Calculated properties

Formula  Symmetry  System  Functional  Remark  Result  measured
InGaZnO$_4$ (amorphous, low density, 5.53 g/cm³)  -  O atom (bonded to 2 In and 1 Zn; 2.56 Å from the defect) at an O vacancy holding one H (charge -1; as H on metal; the missing O was bonded to 3 In and 1 Zn; nearest metals In at 1.7 Å, Zn at 2.0 Å, In at 2.5 Å, In at 2.7 Å and In at 2.8 Å)  HSE06 on r2SCAN geometries  such values missed their lab check; a learned potential made the glass; it may ionize in a larger cell; metals trap two of the electrons, and in HSE06 such forms are almost never as stable as charge +1  quadrupole coupling C_Q of ¹⁷O 4.44 MHz  -
monoclinic HfO2  P21/c  C on O's site next to Si on Hf's site, charge +3, spin 1/2, on the O site with 3 Hf at a mean 2.08 Å, about C1 symmetry, nucleus: O with 1 C at 1.33 Å and 2 Hf at 2.11 to 2.32 Å, 1.33 Å from the atom with the most spin  DD-PBE0 on HSE06 geometries  -  isotropic ¹⁷O hyperfine coupling a -16.5 MHz; axial ¹⁷O hyperfine coupling b (A∥ = a + 2b) -21.9 MHz; quadrupole coupling eQVzz/h of ¹⁷O -7.40 MHz; net spin on the atom (in its Voronoi cell) 0.127 electrons  -
adsorbate-free Ru(0001)  -  reacted AlHMe2 (split into CH4Al (on Ru) and CH3 (on Ru)), coverage 0.99 per nm²  r2SCAN on r2SCAN+rVV10 geometries  other products may be lower  work function with the adsorbate 4.58 eV  -
Si-I  -  (Fe$_{i}$ + H$_{i}$) complex, charge 0, spin 3/2, about Cs symmetry, nucleus: Si with 4 Si at 2.34 to 2.42 Å and 1 Fe at 2.49 Å, 2.49 Å from the atom with the most spin  HSE06  the isotropic part lacks core polarization  principal ²⁹Si hyperfine value (smallest in size) 3.37 MHz; principal ²⁹Si hyperfine value (middle in size) 3.72 MHz; principal ²⁹Si hyperfine value (largest in size) 6.72 MHz  -
alpha-quartz SiO2  P3221  S on O's site, net spin 1 μB at charge +1 and 0 μB at charge 0  r2SCAN  this method missed its lab check  transition level above valence band (+1/0) 0.79 eV; transition level below conduction band (+1/0) 5.82 eV  -
adsorbate-free Rh(111)  -  surface Rh atom (bonded to 9 Rh, and to N and Si of the adsorbate; 0.1 Å above the adsorbate-free surface's top heavy atom) beside reacted SiH(NMe2)3 (split into C6H18N3Si (on Rh) and H (on Rh)), coverage 1.01 per nm²  r2SCAN+rVV10  other products may be lower  shortest bond length Rh-Rh 2.65 Å; longest bond length Rh-Rh 2.78 Å; bond length Rh-N (to the adsorbate) 2.17 Å; bond length Rh-Si (to the adsorbate) 2.64 Å  -
Ge (Fd-3m) doped with 1.85 at.% substitutional B (8.1×10²⁰ cm⁻³)  -  periodic array of neutral dopants, at the undoped r2SCAN lattice, conduction band edge taken at L  r2SCAN  the same calculation in HSE06 missed its lab check  change from spin-orbit coupling in the optical effective mass (undoped host with as many holes in rigid bands) 13 %  -
rutile TiO$_2$  P4$_2$/mnm, tetragonal  point defect C$_{i}$  r2SCAN with HSE06 band edges + a polaron self-interaction correction  a lower state may be missing; such peaks were too low in GaN  emission peak if radiative (hole capture at charge +3) 2.32 eV  -
dissociation of adsorbed HCN into CH* and N* on Al-terminated RuAl(100)  -  -  rev-vdW-DF2  not checked against measurements  reaction energy (each species adsorbed separately) 0.37 eV  -
two-atom system of uncharged Ar and Tc in free space  -  lowest electronic state found, head-on collision, by centre-of-mass energy  scalar-relativistic LDA  not checked against measurements  distance of closest approach (at 1 eV) 2.102 Å; distance of closest approach (at 3 eV) 1.840 Å; distance of closest approach (at 10 eV) 1.573 Å; distance of closest approach (at 30 eV) 1.315 Å; distance of closest approach (at 100 eV) 1.031 Å; distance of closest approach (at 300 eV) 0.801 Å  -
NH$_2$/NH-terminated β-Si$_3$N$_4$(0001) (6.0 and 6.0 nm⁻², respectively)  -  reaction N-H* + SiH2I2 → N-SiHI2* + H2 (first ligand exchange), 1.50 nm² cell  HSE06-D3(BJ)//r2SCAN+rVV10  r2SCAN+rVV10 missed its lab check on barriers  activation barrier (from the adsorbed state) 1.50 eV; transition-state energy (relative to the separated reactants) 0.62 eV; reverse barrier (from the adsorbed products) 1.89 eV; overall barrier (largest rise from any state to a later one, desorption included) 1.50 eV  -
gas-phase DEA reaction ZrH$_2$F$_2$ + e⁻ → ZrHF$_2$ + H⁻  -  -  r2SCAN-D4//ωB97X-D3(BJ)  not checked against measurements  thermochemical threshold energy at 0 K 2.38 eV  -
Al/Sc-terminated Al$_3$Sc(111) with adsorbed C$_2$H$_6$  -  -  optB88-vdW//rev-vdW-DF2  the same calculation in rev-vdW-DF2 missed its lab check on binding energies  harmonic free energy of adsorption at 10 Pa (200 °C) 0.66 eV; harmonic free energy of adsorption at 10 Pa (300 °C) 0.86 eV; harmonic free energy of adsorption at 10 Pa (400 °C) 1.05 eV  -
two-atom system of uncharged P and Te in free space  -  lowest electronic state found, relative to the separate atoms  scalar-relativistic ωB97M-V  not checked against measurements  interaction energy (2 Å apart) -2.259 eV; interaction energy (2.2 Å apart) -3.024 eV  -
body-centered cubic W  -  point defect Ti$_{W}$  RPBE  the same calculation in PBEsol missed its lab check  relaxation volume -0.4 Å³; slope of the formation energy with tensile biaxial strain in the (110) plane 10 meV/%; slope of the formation energy with tensile strain under uniaxial stress along [100] 4 meV/%  -
gas-phase dissociation Ru(CO)(PMe3) → Ru(PMe3) + CO  -  -  r2SCAN-D4//ωB97X-D3(BJ)  not checked against measurements; a ground state's spin is unsure  bond dissociation energy at 0 K 2.81 eV  -
α-Al$_2$O$_3$  -  point defect C$_{O}$, charge +3, spin 1/2, about C1 symmetry, nucleus: Al with 5 O at 1.85 to 1.97 Å and 1 C at 2.18 Å, 2.18 Å from the atom with the most spin  r2SCAN on HSE06 geometries  -  quadrupole coupling eQVzz/h of ²⁷Al 4.97 MHz; net spin on the atom (in its Voronoi cell) 0.027 electrons  -
gas-phase reaction Si(NEtMe)4 + NH3 → Si(NH2)(NEtMe)3 + HNEtMe  -  -  transition-state theory on PBE0-D3(BJ)  not checked against measurements; the barrier from the reactants' complex may be much higher  log10 of the rate per molecule in s⁻¹ under 100 Pa of the co-reactant (200 °C) -16.7; log10 of the rate per molecule in s⁻¹ under 100 Pa of the co-reactant (300 °C) -13.5; log10 of the rate per molecule in s⁻¹ under 100 Pa of the co-reactant (400 °C) -11.3  -
3C-GaP  -  point defect Mn$_{Ga}$, in its lowest form at each charge  HSE06  not checked against measurements  transition level above valence band (0/-1) 0.23 eV; pressure coefficient of the transition level's height above the valence band (0/-1) 8 meV/GPa; pressure coefficient of the transition level's depth below the conduction band (0/-1) -28 meV/GPa  GaP (F-43m): defect level above the valence band 388 meV (for Mn, acceptor)
amorphous mixed oxide of indium, gallium and zinc in the atomic proportions 1:2:1  -  O atom (bonded to 2 In and 2 Ga; 2.95 Å from the defect) at interstitial H (charge -1; as H on metal; nearest metals Zn at 1.7 Å, Ga at 1.9 Å, Ga at 2.5 Å, Ga at 2.8 Å and Zn at 3.1 Å)  r2SCAN  not checked against measurements; a learned potential made the glass; usually not the lowest form at this charge; includes a lasting rearrangement of the glass; without the cell's charged background, about 0.2 eV higher per unit of positive charge; with the core hole its sign may differ  initial-state O 1s binding-energy shift (relative to its element's mean in the defect-free film) 0.00 eV; initial-state O 1s binding-energy shift (relative to the same atom without the defect) 0.00 eV  -